Mn2SbN3 (#36) by r²SCAN+rVV10 → net magnetic moment 0.00 μB per atom
FeNi (#221) by r2SCAN meta-GGA → density 8.29 g/cm³, cohesive energy 4.62 eV/atom, states at Fermi level 1.239 per eV per atom [observed: FeNi (tetrataenite, P4/mmm): density = 8.275 g/cm³ (calculated from cell)]
GeH3I (Cmc21) by rev-vdW-DF2 → density 3.38 g/cm³, energy above competing phases 125 meV/atom
RhSCl (#11) by r²SCAN+rVV10 → net magnetic moment 0.00 μB per atom